Simulation summary

Within r2SCAN ΔSCF on r2SCAN+rVV10 geometries, a Hf atom (in HfI3; bonded to 3 I, and to 3 O of the surface) of the adsorbed product of the step O-H* + HfI4 → O-HfI3* + HI on hydroxylated monoclinic HfO2(-111) surface (2.3 terminal OH/nm², 2.3 bridging OH/nm²) (adsorbate coverage of 0.76 per nm²) (remark: not checked against measurements; the product may have lower forms; less sure for a transition metal in a compound) is found to have a core-level Hf 4f7/2 binding-energy shift (relative to Hf bonded to 4 I in gaseous HfI4) of -1.63 eV, an initial-state part of the Hf 4f7/2 shift (relative to Hf bonded to 4 I in gaseous HfI4) of -1.00 eV and a final-state (screening) part of the Hf 4f7/2 shift (relative to Hf bonded to 4 I in gaseous HfI4) of -0.63 eV.
A Hf atom (in C8H21HfN2; bonded to H and 2 N, and to 2 O of the surface) of the adsorbed product of the step O-Hf(NEt2)3* → O-HfH(NEt2)2* + EtN=CHMe (earlier: Hf(NEt2)4 binds at O-H and loses NEt2 as HNEt2) on α-cristobalite SiO2(101) with 4.9 single silanols per nm² (coverage 0.61 per nm²) was studied in HSE06 ΔSCF on r2SCAN+rVV10 geometries (remark: not checked against measurements; the product may have lower forms; less sure for a transition metal in a compound), where its core-level Hf 4f7/2 binding-energy shift (relative to Hf bonded to 4 N in gaseous Hf(NEt2)4) equals 0.81 eV.